Calculated properties

HSE06 hybrid DFT predicts that a chlorine-on-carbon substitution (ClC) in zinc-blende silicon carbide (3C polytype, charge +2, spin 1/2, about Td symmetry, nucleus: Cl with 4 Si at 2.30 to 2.31 Å, part of the defect, 2.3 Å from the atom with the most spin) (remark: the cell is far too small for this state) has a C<sub>Q</sub>(³⁵Cl) of 0.00 MHz, a spin density integrated over the atom's Voronoi cell of 0.011 electrons, an atomic s spin population ρ<sub>s</sub> (PAW sphere) of 0.010 electrons and a site-projected net spin of p character (PAW sphere) of -0.002 electrons.
transition-state theory on optB88-vdW//r2SCAN+rVV10 gives the reaction [C2H3O2]* + HfCl4 → Cl* + [C2H3O2]HfCl3* at a full inhibitor layer of acetic acid (bound by AcOH + OH* → C2H3O2* + H2O; 4.1 per nm²) on amorphous MoO3 with 4.1 OH per nm² (a model of molybdenum's native oxide) (1.46 nm² cell, gas at 10 Pa) (remark: not checked against measurements; a lower path may exist; a structure isn't fully relaxed; a surface atom is drawn up, over an unknown barrier; from a constrained structure, not a true saddle; in the adsorbed product the ligand only bridges to the surface; one patch of a glass that a learned potential made; other bonds change too; the reference layer relaxed to a lower form; with estimated vibrations) a log10(k<sub>rev</sub>/s⁻¹) at 250 °C of 6.4.